Formula; Symmetry; Method; Theoretical band-gap energy [eV]
ordered SrS0.5Te0.5; P4/mmm; DD-PBE0; 3.01
ZnBaSi3; I4mm; r²SCAN+SOC; 0.00